Within DFT-r2SCAN, NbPdPtAl (space group P4mm, tetragonal) is found to have a compression modulus of 207 GPa.
Within DFT-r2SCAN, Sc2Ir2Ga3Ge (space group Cm, monoclinic) is found to have a compression modulus of 135 GPa.
YCoIn (space group C2/m, monoclinic) was studied in DFT-r2SCAN, where its compression modulus equals 78 GPa.
Nd2CoMnO6 (space group P21/c, monoclinic) was studied in r2SCAN+U, where its compression modulus equals 174 GPa.
La5GaTe4 (space group I4/m) was studied in r2SCAN+rVV10, where its compression modulus equals 57 GPa.
Within DFT-r2SCAN, Sr2PtGa3 (space group Pmm2) is found to have a compression modulus of 52 GPa.
V4MoSe10 (space group R3m, rhombohedral) was studied in r2SCAN+rVV10, where its compression modulus equals 44 GPa.
Nb2VMn3 (space group P63/mmc) was studied in DFT-r2SCAN, where its compression modulus equals 134 GPa.
Hf2Fe2RhIrAl2 (space group P-4m2, tetragonal) was studied in DFT-r2SCAN, where its compression modulus equals 207 GPa.
Pt6AlSn (space group P4/mmm, tetragonal) was studied in DFT-r2SCAN, where its compression modulus equals 233 GPa.
Within DFT-r2SCAN, Ni6GaSe2 (space group I4mm) is found to have a compression modulus of 132 GPa.
Ti3CuGa2 (space group P4/mmm, tetragonal) was studied in DFT-r2SCAN, where its compression modulus equals 129 GPa.